Compound; Space group; Method; Result
Ca3Y3Pd4; Amm2; r2SCAN; "first-neighbor distance r(Pd–Pd) 2.91 Å; dNN(Y–Pd) 2.99 Å; dNN(Ca–Pd) 3.02 Å"
Y8CoAu2; C2/m; r2SCAN; "dNN(Y–Au) 2.85 Å; dNN(Y–Co) 2.90 Å"
CaNi2(PO4)2; R-3; r2SCAN+U; "dNN(P–O) 1.50 Å; dNN(Ni–O) 2.05 Å; dNN(Ca–O) 2.76 Å"
Sc5Pt6Al; Immm; r2SCAN; "dNN(Pt–Al) 2.72 Å; dNN(Sc–Pt) 2.78 Å"